* Si(SiH3)(SnH3)(OH)-H + HF2⁻ (aqueous Si-H cleavage, SiGeSn cluster model), 3 extra explicit H2O, [etchant] = 1 M, direct route, no adduct: PBE0-D3(BJ)/SMD//B3LYP-D4 (remark: this method missed its lab check; a lower path may exist) activation free energy at 25 °C (largest rise from the reactants or any earlier minimum) 115.8 kJ mol⁻¹, log10 k (Eyring, per bond, k in s⁻¹, 25 °C, 1 M etchant) -7.5
* the aqueous cleavage of the Si-O bond of Si(OSiH3)3-OSiH3 (a cluster model of SiO2) by HF with H3O⁺, 3 further explicit waters, etchant at 1 mol/L, its parts already together, associative path: r2SCAN-D4/SMD//B3LYP-D4 (remark: this method missed its lab check) activation free energy at 25 °C (largest rise from the reactants or any earlier minimum) 73.2 kJ mol⁻¹, log10 of the Eyring rate constant per bond (s⁻¹) at 25 °C and 1 M preassociated etchant 0.0
* splitting of GeH2(SiH3)-SiH3 (model cluster for SiGe) at its Ge–Si bond by the HF2⁻ anion together with the NH4⁺ cation in aqueous medium, 3 extra explicit H2O, [preassociated etchant] = 1 M, direct route, no adduct: r2SCAN-D4/SMD//B3LYP-D4 (remark: this method missed its lab check; ωB97M-V's barriers for Ge and SiGe are far above those from measured etch rates) activation free energy at 25 °C (largest rise from the reactants or any earlier minimum) 163.1 kJ mol⁻¹, log10 of the Eyring rate constant per bond (s⁻¹) at 25 °C and 1 M preassociated etchant -15.8
* aqueous-phase oxidation of SiHF2-SiH3 (a model cluster for silicon) by HO2⁻ at the Si-Si bond, 3 additional explicit water molecules, 1 M etchant, stepwise oxidation: DLPNO-CCSD(T)/CBS//B3LYP-D4 plus ωB97M-V/SMD solvation (remark: this method missed its lab check; another path, with a much lower barrier, may be taken instead) activation free energy at 25 °C (largest rise from the reactants or any earlier minimum) 26.2 kJ mol⁻¹, log10 k (Eyring, per bond, k in s⁻¹, 25 °C, 1 M etchant) 8.2
* aqueous cleavage of the Si-Sb bond of SiH2(OH)-SbH2 (a cluster model of antimony-doped silicon) by F⁻, 3 additional explicit water molecules, 1 M etchant, associative mechanism: r2SCAN-D4/SMD//B3LYP-D4 (remark: this method missed its lab check) activation free energy at 25 °C (largest rise from the reactants or any earlier minimum) 41.8 kJ mol⁻¹, log10 k (Eyring, per bond, k in s⁻¹, 25 °C, 1 M etchant) 5.5
* the aqueous cleavage of the Mo-O bond of MoO2(OH)-OMoO2OH (a cluster model of MoO3) by OH⁻, 3 further explicit waters, etchant at 1 mol/L, hydrolysis: ωB97M-V/C-PCM//B3LYP-D4 (remark: this method missed its lab check; the metal has fewer neighbors than in many solids, so may react far more easily than its film; the metal may hold too few waters; ωB97M-V's barriers on metals are below measured ones; forms with a further bridge, which can be much lower, were left out) activation free energy at 25 °C (largest rise from the reactants or any earlier minimum) 20.9 kJ mol⁻¹, log10 k (Eyring, per bond, k in s⁻¹, 25 °C, 1 M etchant) 9.1
* Si–H bond cleavage in SiH(SiH3)2-H (Si cluster model) by H2O in aqueous solution, microsolvated by 3 additional waters, in pure water, direct adduct-free channel, not the lowest channel located: r2SCAN-D4/SMD//B3LYP-D4 (remark: this method missed its lab check) activation free energy at 25 °C (largest rise from the reactants or any earlier minimum) 111.8 kJ mol⁻¹
* aqueous cleavage of the P-O bond of PO(OH)2-OPO(OH)2 (a cluster model of phosphosilicate glass) by F⁻, 3 additional explicit water molecules, 1 M etchant, associative mechanism: PBE0-D3(BJ)/SMD//B3LYP-D4 (remark: this method missed its lab check) activation free energy at 25 °C (largest rise from the reactants or any earlier minimum) 90.8 kJ mol⁻¹, log10 k (Eyring, per bond, k in s⁻¹, 25 °C, 1 M etchant) -3.1
* SiH-NH + HF reaction (aq, Si–N cleavage, corner site of the Si4(NH)6 cage model of silicon nitride, other corners bearing H), 3 additional explicit water molecules, 1 M etchant, associative mechanism: ωB97M-V/SMD//B3LYP-D4 (remark: this method missed its lab check; ωB97M-V's Si-N barriers are far below those from measured etch rates) activation free energy at 25 °C (largest rise from the reactants or any earlier minimum) 18.4 kJ mol⁻¹, log10 k (Eyring, per bond, k in s⁻¹, 25 °C, 1 M etchant) 9.6, per-bond log_10(k_TST/L mol⁻¹ s⁻¹) at 25 °C in the dilute limit 9.6
* Si-N bond breaking by H3PO4(aq) in SiCN modeled as a Si(NH2)3-N(CH3)2 cluster, 3 additional explicit water molecules, 1 M etchant, associative mechanism: ωB97M-V/SMD//B3LYP-D4 (remark: this method missed its lab check; probably overstates the barrier, as another protonated group would leave first; ωB97M-V's Si-N barriers are far below those from measured etch rates) activation free energy at 25 °C (largest rise from the reactants or any earlier minimum) 48.4 kJ mol⁻¹, log10 k (Eyring, per bond, k in s⁻¹, 25 °C, 1 M etchant) 4.3
* aqueous cleavage of the Zn-O bond of Zn(OH)(H2O)2-OGa(OH)2(H2O) (a cluster model of an oxide of In, Ga, Zn or Sn, such as IGZO or ITO) by H2O2 (keeping its O-O bond), 3 additional explicit H₂O, etchant at 1 mol L⁻¹, path starting with binding of the new group at the metal center: ωB97M-V/C-PCM//B3LYP-D4 (remark: this method missed its lab check; the metal has fewer neighbors than in many solids, so may react far more easily than its film; the metal may hold too few waters; ωB97M-V's barriers on metals are below measured ones; forms with a further bridge, which can be much lower, were left out) activation free energy at 25 °C (largest rise from the reactants or any earlier minimum) 25.4 kJ mol⁻¹, log10 k (Eyring, per bond, k in s⁻¹, 25 °C, 1 M etchant) 8.3
* the aqueous cleavage of the Ge-Sn bond of Ge(OH)3-SnH3 (a cluster model of GeSn) by HF, 3 further explicit waters, etchant at 1 mol/L, associative path: PBE0-D3(BJ)/SMD//B3LYP-D4 (remark: this method missed its lab check) activation free energy at 25 °C (largest rise from the reactants or any earlier minimum) 127.4 kJ mol⁻¹, log10 k (Eyring, per bond, k in s⁻¹, 25 °C, 1 M etchant) -9.5
* the aqueous cleavage of the Ge-Ge bond of Ge(GeH3)(OH)2-GeH3 (a cluster model of germanium) by OH⁻ with N(CH3)4⁺, 3 further explicit waters, etchant at 1 mol/L, its parts already together, associative path: PBE0-D3(BJ)/SMD//B3LYP-D4 (remark: this method missed its lab check; ωB97M-V's barriers for Ge and SiGe are far above those from measured etch rates) activation free energy at 25 °C (largest rise from the reactants or any earlier minimum) 61.4 kJ mol⁻¹, log10 of the Eyring rate constant per bond (s⁻¹) at 25 °C and 1 M preassociated etchant 2.0
* aqueous cleavage of the Si-O bond of Si(OH)3-OSO2OH (a cluster model of SiO2 in sulfuric acid) by H3PO4, 3 additional explicit water molecules, 1 M etchant, associative mechanism: ωB97M-V/C-PCM//B3LYP-D4 (remark: this method missed its lab check) activation free energy at 25 °C (largest rise from the reactants or any earlier minimum) 36.9 kJ mol⁻¹, log10 k (Eyring, per bond, k in s⁻¹, 25 °C, 1 M etchant) 6.3
* cleavage of the Si-N bond in Si(NH2)3-NH2 (a Si3N4 model cluster) by aqueous F⁻, 3 additional explicit water molecules, 1 M etchant, associative mechanism: PBE0-D3(BJ)/SMD//B3LYP-D4 (remark: this method missed its lab check; ωB97M-V's Si-N barriers are far below those from measured etch rates) activation free energy at 25 °C (largest rise from the reactants or any earlier minimum) 75.1 kJ mol⁻¹, log10 k (Eyring, per bond, k in s⁻¹, 25 °C, 1 M etchant) -0.4
* the aqueous cleavage of the Si-O bond of Si(OH)F2-OH by H3PO4, 3 further explicit waters, etchant at 1 mol/L, associative path: LC-ωPBE-D3(BJ)/SMD//B3LYP-D4 (remark: this method missed its lab check) activation free energy at 25 °C (largest rise from the reactants or any earlier minimum) 38.4 kJ mol⁻¹, log10 k (Eyring, per bond, k in s⁻¹, 25 °C, 1 M etchant) 6.1
* aqueous oxidation of the Si-Si bond of SiH2(OH)-Si(SiH3)2GeH3 (a cluster model of SiGe) by HO2⁻, 3 additional explicit water molecules, 1 M etchant, stepwise oxidation: ωB97M-V/C-PCM//B3LYP-D4 (remark: this method missed its lab check) activation free energy at 25 °C (largest rise from the reactants or any earlier minimum) 24.5 kJ mol⁻¹, log10 k (Eyring, per bond, k in s⁻¹, 25 °C, 1 M etchant) 8.5
* the aqueous oxidation of the Si-Si bond of SiH-Si under the dimer of a nine-atom cage cut from Si(100) and capped with H (a cluster model of silicon) by HO2⁻, 3 further explicit waters, etchant at 1 mol/L, an alternative to the lowest path found, multistep oxidation: r2SCAN-D4/SMD//B3LYP-D4 (remark: this method missed its lab check) activation free energy at 25 °C (largest rise from the reactants or any earlier minimum) 30.5 kJ mol⁻¹
* Si(OH)3-OGe(OH)3 + HF + H3O⁺ reaction (aqueous, Si-O cleavage, SiGe oxide cluster model), with 3 extra water molecules treated explicitly, 1 mol L⁻¹ preassembled etchant, via an associative pathway: PBE0-D3(BJ)/SMD//B3LYP-D4 (remark: this method missed its lab check) activation free energy at 25 °C (largest rise from the reactants or any earlier minimum) 55.7 kJ mol⁻¹, log10 of the Eyring rate constant per bond (s⁻¹) at 25 °C and 1 M preassociated etchant 3.0
* hydrolysis of the Ge–F bond in [GeF4–F]⁻ by H2O in aqueous solution, in neat water with 3 additional explicit waters, associative route: LC-ωPBE-D3(BJ)/SMD//B3LYP-D4 (remark: this method missed its lab check) activation free energy at 25 °C (largest rise from the reactants or any earlier minimum) 59.4 kJ mol⁻¹, log10 of the Eyring rate constant per bond (s⁻¹) in pure water at 25 °C 2.4
* Si–Ge bond oxidation by peracetic acid in water (Si(GeH3)2F–GeH3 cluster model of SiGe), 3 additional explicit water molecules, 1 M etchant, stepwise oxidation: LC-ωPBE-D3(BJ)/SMD//B3LYP-D4 (remark: this method missed its lab check; ωB97M-V's barriers for Ge and SiGe are far above those from measured etch rates) activation free energy at 25 °C (largest rise from the reactants or any earlier minimum) 99.0 kJ mol⁻¹, log10 k (Eyring, per bond, k in s⁻¹, 25 °C, 1 M etchant) -4.6
* the aqueous cleavage of the Ge-F bond of Ge(OH)3-F by acid hydrolysis with H3O⁺, 3 further explicit waters, etchant at 1 mol/L, associative path: PBE0-D3(BJ)/SMD//B3LYP-D4 (remark: this method missed its lab check; probably too high, as the hydronium must stay beside the bond) activation free energy at 25 °C (largest rise from the reactants or any earlier minimum) 66.6 kJ mol⁻¹, log10 k (Eyring, per bond, k in s⁻¹, 25 °C, 1 M etchant) 1.1
* the aqueous cleavage of the Si-N bond of Si(OH)3-N(CH3)2 (a cluster model of SiCN) by water, 3 further explicit waters, in pure water, an alternative to the lowest path found, associative path: r2SCAN-D4/SMD//B3LYP-D4 (remark: this method missed its lab check; ωB97M-V's Si-N barriers are far below those from measured etch rates) activation free energy at 25 °C (largest rise from the reactants or any earlier minimum) 44.5 kJ mol⁻¹
* the aqueous cleavage of the Si-C bond of SiF3-CH3 (a cluster model of a low-k organosilicate) by F⁻, 4 further explicit waters, etchant at 1 mol/L, associative path: ωB97M-V/C-PCM//B3LYP-D4 (remark: this method missed its lab check) activation free energy at 25 °C (largest rise from the reactants or any earlier minimum) 121.4 kJ mol⁻¹, log10 k (Eyring, per bond, k in s⁻¹, 25 °C, 1 M etchant) -8.5